First-principles data

r²SCAN+rVV10 with HSE06 band edges run on Mg2Cd3Se5 [I-4m2, no. 119], Se_i finished: E_ZPL (electron capture, initial charge +1) = 1.79 eV, relaxation energy for electron capture in charge state +1 = 0.50 eV, peak emission energy E_em for electron capture at charge +1 (if radiative) = 1.29 eV, PL FWHM (300 K, electron capture, initial charge +1) = 0.39 eV
r²SCAN+rVV10 run on (110) Bi3InS6 surface [Cmc21, no. 36], S-terminated, with Bi beneath finished: filled surface-state position with respect to the VB maximum = 0.15 eV, isotropic part of the surface stress tensor (positive for tension) = 0.0 N/m
r²SCAN with HSE06 band edges run on sodium monophosphide [P212121, no. 19], Se_P, site 4a: 0.15 0.18 0.12 finished: (2-/3-) level relative to the valence band maximum = 1.49 eV, (2-/3-) level's depth below the conduction band minimum = 0.06 eV
DFT-r2SCAN run on (110) β-aluminium fluoride surface, terminated by half a plane of Al2F2, with 4 F beneath finished: filled surface-state position with respect to the VB maximum = 1.17 eV, isotropic part of the surface stress tensor (positive for tension) = 0.6 N/m
DFT-r2SCAN run on (331) AlTa7N8 surface [Fm-3m, no. 225], terminated by half a plane of Ta, with 2 N beneath finished: surface energy averaged over both terminations = 1.95 J/m^2, tensile surface stress averaged over both faces and all in-plane directions = 1.4 N/m
DFT-r2SCAN run on Mo0.375W0.625O3 [P21/c], random alloy finished: alloy mixing energy E_mix = 2.8 meV/atom, enthalpic interaction parameter = 0.048 eV per shared site, mass per unit volume = 6.18 g/cc, unit-cell volume increase over the Vegard value = -0.3 %
PBE0 run on InGaZnO4 [P2/m], F on O's site next to Li on Zn's site, an ordered alloy finished: binding energy of the complex for F_O^{•} + Li_Zn^{•} ⇌ (F_O–Li_Zn)^{••} (positive if bound) = 0.10 eV, binding energy of the complex for F_O^{•} + Li_Zn^{×} ⇌ (F_O–Li_Zn)^{•} (positive if bound) = 0.24 eV, binding energy of the complex for F_O^{•} + Li_Zn′ ⇌ (F_O–Li_Zn)^{×} (positive if bound) = 0.67 eV
DFT-r2SCAN run on (0001) Rb5InPb8 surface [R-3m, no. 166], terminated by half a plane of Rb, with Pb beneath, from the bulk band edges finished: ionization energy = 2.12 eV
DFT-r2SCAN run on (101) Ba3Al2SnSi surface [Imm2, no. 44], Ba-terminated, with Si beneath and, on the other side, Al-terminated, with Al and Ba beneath finished: surface energy averaged over both terminations = 0.76 J/m^2, tensile surface stress averaged over both faces and all in-plane directions = 0.7 N/m
r²SCAN with HSE06 band edges run on Mg2Te2O7 [Cm, no. 8], F_O, 4b site (0.39, 0.19, 0.68), in equilibrium with the compound's decomposition products finished: formation energy at the VBM for charge state +1 = -1.18 eV, formation energy at the VBM for charge state 0 = 1.31 eV, formation energy at the VBM for charge state -1 = 3.50 eV
r²SCAN+rVV10 run on Cs2PdI2Br4 [I4/mmm], (101) surface, ending in Cs over 2 Br and, on the other side, ending in I over I finished: surface energy averaged over both terminations = 0.22 J/m^2, tensile surface stress averaged over both faces and all in-plane directions = 0.3 N/m
DFT-HSE06 run on HZO [Pc, no. 7], Al_Zr–Al_Zr complex, compositionally ordered alloy finished: binding energy of the complex for Fermi level in the middle of the gap (positive if bound) = 0.15 eV, binding energy of the complex for Fermi level at the conduction band minimum (positive if bound) = 0.15 eV
r²SCAN with HSE06 band edges run on Mg3Si6P8 [P4332, no. 212], Se_P, Wyckoff 24e, x = 0.11, y = 0.14, z = 0.38 finished: (+/-) level relative to the valence band maximum = 2.09 eV, (+/-) level's depth below the conduction band minimum = 0.59 eV
r²SCAN+rVV10 with HSE06 band edges run on Mg2CdSeS2 [Cmc21, no. 36], V_Mg, growth conditions giving the lowest defect formation energy (remark: further charges may be stable) finished: formation energy at the VBM for charge state +4 = 0.41 eV, formation energy at the VBM for charge state +3 = 0.48 eV, formation energy at the VBM for charge state +2 = 0.41 eV, formation energy at the VBM for charge state +1 = 2.05 eV, formation energy at the VBM for charge state 0 = 2.75 eV, formation energy at the VBM for charge state -1 = 3.62 eV
DFT-r2SCAN run on (211) Th2Au surface [I4/mcm, no. 140], Au-terminated, with Th beneath finished: isotropic part of the surface stress tensor (positive for tension) = 1.3 N/m
DFT-r2SCAN run on Rh2TeO6 [P42/mnm], (001) surface, ending in half a plane of TeO2 over RhO2 finished: surface energy = 1.48 J/m^2
DFT-r2SCAN run on SrLaO2(O2) [Cm, no. 8], (11-1) surface, O-terminated, with O and SrLa beneath finished: surface energy averaged over both terminations = 0.58 J/m^2, tensile surface stress averaged over both faces and all in-plane directions = 0.7 N/m
r²SCAN with HSE06 band edges run on KGeH3 [P21/m], Al on Ge's site finished: zero-phonon energy for hole capture at a centre of charge -1 = 2.12 eV, relaxation energy E_rel (hole capture, initial charge -1) = 0.72 eV, ⟨ħω⟩ (h⁺ capture, initial q = -1) = 105 meV, classical barrier ΔE_b for non-radiative hole capture in the -1 charge state = 0.68 eV, PL peak position for radiative hole capture by the -1 charge state = 1.40 eV, photoluminescence linewidth at 300 K for recombination of a valence-band hole with the defect in charge state -1 = 0.66 eV
DFT-HSE06 run on (20-1) C8H10K4O13 surface [C2, no. 5], H-terminated, with O beneath, from the bulk band edges finished: electron affinity χ = -0.51 eV
DFT-HSE06 run on hafnium silicate [I41/amd, no. 141], H_i–P_Si complex (remark: shallow levels aren't counted) finished: most positive stable net charge = 2 e
DFT-r2SCAN run on InTi4N3 [P63/mmc], (10-10) surface, ending in In (out of InTi2N2) over 2 Ti (out of Ti4N2), 2 N (out of InTi2N2), InTi2 (out of InTi2N2), Ti2N2 (out of Ti4N2), Ti2N2 (out of InTi2N2) and InTi2N2 finished: workfunction = 3.37 eV
DFT-r2SCAN run on (111) Ba3Ga2N4 surface [Pnna, no. 52], Ga-terminated, with Ba beneath finished: lowest empty surface level below the bottom of the conduction band = 1.11 eV, isotropic part of the surface stress tensor (positive for tension) = 0.8 N/m
DFT-HSE06 run on (0001) α-magnesium bismuthide surface [P-3m1, no. 164], Mg-terminated, with Bi beneath, from the bulk band edges finished: electron affinity χ = 3.22 eV
DFT-r2SCAN run on (10-10) HfTiAs2 surface [P63mc, no. 186], terminated by As (out of HfTiAs), with HfTi (out of HfTiAs) and 2 As beneath finished: outward displacement of the outermost As atoms relative to the slab centre = -0.13 Å
r²SCAN+rVV10 run on Hg2TeSe [I-42d] finished: volume per atom = 31.8 Å3/atom
DFT-HSE06 run on (101) tetragonal CsPb2Cl5 surface, terminated by half a plane of Cl, with Cl and Pb beneath, from the bulk band edges finished: ionization energy = 7.41 eV
DFT-r2SCAN run on (10-10) beta-molybdenum disilicide surface, Mo-terminated, with 2 Si beneath, from the bulk band edges finished: ionization energy = 3.49 eV
r²SCAN with HSE06 band edges run on GeAt4O12 [P-1, no. 2], N_O, chemical potentials from equilibrium with the compound's decomposition products, position 2i, (x, y, z) = (0.19, 0.04, 0.19) (remark: further charges may be stable) finished: defect formation enthalpy with the Fermi energy at midgap = 4.41 eV
DFT-r2SCAN run on garnet YAG, migration of the Sn interstitial, 2+ charge state finished: barrier to long-range migration in three dimensions = 0.79 eV
r²SCAN+rVV10 run on (110) Nd3Au3Bi4 surface [I-43d, no. 220], NdAu-terminated, with Bi beneath and, on the other side, terminated by 2 Bi, with NdAu beneath finished: surface energy averaged over both terminations = 1.08 J/m^2, tensile surface stress averaged over both faces and all in-plane directions = 1.0 N/m
DFT-r2SCAN run on MnRhSi [Pnma], (101) surface, ending in MnSi over Mn finished: workfunction = 4.33 eV
DFT-HSE06 run on alpha-quartz silica, Ga_Si–C_O complex (remark: C_O–Ga_Si(-3) may not be converged; C_O–Ga_Si can rearrange into a lower defect) finished: total magnetization for charge state q = -3 = 0 μB